Simulation summary

Calculations on Hf<sub>2</sub>Ti<sub>4</sub>C<sub>3</sub>P<sub>3</sub> in C2/c with r2SCAN yield a states at the Fermi level of 0.55 per eV per atom.
With r2SCAN, we obtain for LaY<sub>2</sub>In in P4/mmm a states at the Fermi level of 0.64 per eV per atom.
With r2SCAN, we obtain for TiRhPd in P6<sub>3</sub>/mmc a states at the Fermi level of 0.87 per eV per atom.
Calculations on CeCrOSe<sub>2</sub> in C2/m with r2SCAN yield a states at the Fermi level of 0.45 per eV per atom.
Calculations on ScNbRh<sub>6</sub> in Fm-3m with r2SCAN yield a states at the Fermi level of 0.60 per eV per atom.
Calculations on LaIrAl in Pnma with r2SCAN yield a states at the Fermi level of 0.61 per eV per atom.
Calculations on La<sub>2</sub>Sc<sub>2</sub>Sb<sub>2</sub>P in I4/mmm with r2SCAN+rVV10 yield a states at the Fermi level of 0.80 per eV per atom.
Calculations on Sc<sub>2</sub>PdSe in Cmcm with r2SCAN yield a states at the Fermi level of 0.68 per eV per atom.
Calculations on YMg2As2 in P-3m1 with r2SCAN yield a states at the Fermi level of 0.29 per eV per atom.
With r2SCAN, we obtain for TiRhPt<sub>6</sub> in P4/mmm a states at the Fermi level of 1.07 per eV per atom.
Calculations on Ba2Pt4Sb3As in P-4m2 with r2SCAN yield a states at the Fermi level of 0.55 per eV per atom.
Calculations on Au<sub>7</sub>Ga<sub>5</sub> in P-1 with r2SCAN yield a states at the Fermi level of 0.27 per eV per atom.
Calculations on Ca<sub>3</sub>LaIn<sub>2</sub> in Pmc2<sub>1</sub> with r2SCAN yield a states at the Fermi level of 0.82 per eV per atom.
Calculations on SrLa5Te8 in I-4 with r2SCAN+rVV10 yield a states at the Fermi level of 0.60 per eV per atom.
Calculations on ScNi6Al6 in Immm with r2SCAN yield a states at the Fermi level of 0.54 per eV per atom.
With r2SCAN, we obtain for TiTa2Ru in I4/mmm a states at the Fermi level of 0.62 per eV per atom.
With r2SCAN, we obtain for PdPt<sub>2</sub>B in Pnma a states at the Fermi level of 0.40 per eV per atom.
Calculations on MgAg<sub>2</sub>Zn<sub>2</sub> in P4/mbm with r2SCAN yield a states at the Fermi level of 0.19 per eV per atom.
With r2SCAN, we obtain for Y2VMoSi2C in Cm a states at the Fermi level of 0.41 per eV per atom.
With r2SCAN, we obtain for PrCoSi in P4/nmm a states at the Fermi level of 0.31 per eV per atom.
Calculations on orthorhombic Ba2ErCu4O8 in Cmmm with r2SCAN yield a states at the Fermi level of 0.15 per eV per atom.
With r2SCAN, we obtain for Ba<sub>8</sub>Mn<sub>3</sub>N<sub>8</sub> in C2/m a states at the Fermi level of 0.40 per eV per atom.
With r2SCAN, we obtain for Hf<sub>3</sub>V<sub>8</sub>Mo in P3m1 a states at the Fermi level of 1.54 per eV per atom.
With r2SCAN, we obtain for Ti<sub>8</sub>CrGa<sub>2</sub> in Immm a states at the Fermi level of 0.73 per eV per atom.